With DD-PBE0, we obtain for F on O's site in amorphous Ga2O3 (at an O site originally bonded to Ga at 1.86 Å, Ga at 1.94 Å, Ga at 2.05 Å, Ga at 2.08 Å, Fermi level at the conduction band minimum, against ½F2 and ½O2) (remark: a learned potential made the glass; not checked against measurements; one site in one model; a lower form of another sort isn't counted) an E^f (q = +1) of 0.95 eV.
With DD-PBE0, we obtain for interstitial O in amorphous In-Ga-Zn oxide (In:Ga:Zn = 1:1:2) (at a site where it rests at charge 0 as a peroxide ion, with O bonded to Ga at 2.13 Å, Zn at 2.16 Å, In at 2.22 Å, and O bonded to Ga at 1.91 Å, Zn at 2.10 Å, Zn at 2.11 Å, Fermi level at the conduction band minimum, against ½O2) (remark: a learned potential made the glass; not checked against measurements, and a related check on crystals missed; one site in one model; includes a lasting rearrangement of the glass) an E^f (q = -2) of -1.45 eV.
Calculations on a peroxide O-O dimer (self-trapped holes, defect charge +2) in amorphous In-Zn-O (1:2 In:Zn) (on atoms within a few Å of an O site at the top of the valence band, originally bonded to Zn at 1.99 Å, In at 2.12 Å, In at 2.41 Å, Zn at 2.49 Å, Fermi level at the conduction band minimum, against the perfect film) with HSE06 (relaxed in HSE06) (remark: a learned potential made the glass; not checked against measurements, and a related check on crystals missed; one site in one model) yield an E^f (q = +2) of 2.64 eV.
Calculations on O_i in amorphous InGaZnO4 (at a site where it rests at charge 0 as a peroxide ion, with O bonded to Ga at 1.86 Å, and O bonded to Zn at 2.01 Å, In at 2.15 Å, Fermi level at the conduction band minimum, against ½O2) with HSE06 (relaxed in HSE06) (remark: a learned potential made the glass; not checked against measurements, and a related check on crystals missed; one site in one model) yield an E^f (q = 0) of 0.80 eV, an E^f (q = -1) of 0.27 eV and an E^f (q = -2) of -1.14 eV.
Calculations on SiF* on Si-terminated IrSi(011) (setting with b < a < c) with RPBE//rev-vdW-DF2 (remark: the same calculation in rev-vdW-DF2 missed its lab check) yield a ΔE_form with HF, SiH4 and H2 gases as the energy reference of -1.80 eV.
Calculations on MoCl2 adsorbed on Si-terminated tetragonal MoSi2(112) with r2SCAN+rVV10//rev-vdW-DF2 (remark: the same calculation in rev-vdW-DF2 missed its lab check) yield an energy of formation from Mo(s), HCl(g) and H2(g) of -3.07 eV.
Calculations on SiF3* on Si-terminated PtSi(011) (setting with b < a < c) with rev-vdW-DF2 (remark: this method missed its lab check) yield a ΔE_form with HF, SiH4 and H2 gases as the energy reference of -4.67 eV.
With rev-vdW-DF2, we obtain for CH2C(CH)O adsorbed on Ru(10-15) (remark: this method missed its lab check) a ΔE_form with CH4, H2O and H2 gases as the energy reference of 2.04 eV.
Calculations on BBB adsorbed on Si-terminated NiSi2(111) with optB88-vdW//rev-vdW-DF2 (remark: the same calculation in rev-vdW-DF2 missed its lab check; the surface itself rearranges) yield a formation energy relative to BH3(g) and H2(g) of -0.24 eV.
Calculations on interstitial F in amorphous In-Ga-Zn oxide (In:Ga:Zn = 3:2:1) (at a site where it rests at charge -1 as a fluoride ion, with F bonded to In at 2.17 Å, In at 2.17 Å, Fermi level at the conduction band minimum, against ½F2) with r2SCAN (remark: a learned potential made the glass; not checked against measurements; one site in one model) yield an E^f (q = -1) of -3.52 eV.
With DD-PBE0, we obtain for interstitial F in amorphous In-Ga-Zn oxide (In:Ga:Zn = 10:1:1) (mean over sites, Fermi level at the conduction band minimum, against ½F2) (remark: a learned potential made the glass; not checked against measurements) an E^f (q = -1) of -3.10 eV.
With optB88-vdW//rev-vdW-DF2, we obtain for the SiHOC(CH3)(CHC(CH3)(O)) surface species on Cu(111) (remark: the same calculation in rev-vdW-DF2 missed its lab check) a formation energy w.r.t. CH4(g) + H2O(g) + SiH4(g) + H2(g) of 4.19 eV.
With r2SCAN+rVV10//rev-vdW-DF2, we obtain for Ti(CH3)CpCl2 adsorbed on Al-terminated Al3Ti(110) (remark: the same calculation in rev-vdW-DF2 missed its lab check) an energy of formation from Ti(s), CH4(g), HCl(g) and H2(g) of 2.45 eV.
With r2SCAN+rVV10//rev-vdW-DF2, we obtain for NiCp adsorbed on Al/Ni-terminated NiAl(110) precovered with 3.2 I per nm² (cell cross-section 0.94 nm^2) (remark: the same calculation in rev-vdW-DF2 missed its lab check on clean surfaces) an energy of formation from Ni(s), CH4(g) and H2(g) of 5.48 eV and a shift in adsorption energy vs. the clean surface (positive if weaker) of -0.14 eV.
Calculations on CCO on the (110) surface of tungsten with optB88-vdW//rev-vdW-DF2 (remark: the same calculation in rev-vdW-DF2 missed its lab check) yield a ΔE_form with CH4, H2O and H2 gases as the energy reference of 1.75 eV.
With optB88-vdW//rev-vdW-DF2, we obtain for the Mo2N(001) slab (β phase, Mo/N termination) with Mo(HI)NI2 adsorbed (remark: the same calculation in rev-vdW-DF2 missed its lab check; some starts fell apart, so it may be short-lived) an energy of formation from Mo(s), HI(g), NH3(g) and H2(g) of -4.40 eV.